La3IrGa3 (#12) | DFT (r2SCAN) | volume per atom: 25 Å^3/atom
ScTiCu4Al2 (#123) | DFT (r2SCAN) | volume per atom: 14 Å^3/atom
Hf4ZrGa (#12) | DFT (r2SCAN) | volume per atom: 21 Å^3/atom
Sr6Mn2RuO12 (C2/m) | r2SCAN+U | volume per atom: 13 Å^3/atom
Sr2Cu4Al5 (#69) | DFT (r2SCAN) | volume per atom: 19 Å^3/atom
SrMgRhZn (#160) | DFT (r2SCAN) | volume per atom: 24 Å^3/atom
tetragonal double perovskite Sr2CdWO6 | DFT (r2SCAN) | volume per atom: 14 Å^3/atom
YNb2Co9 (R-3m) | DFT (r2SCAN) | volume per atom: 13 Å^3/atom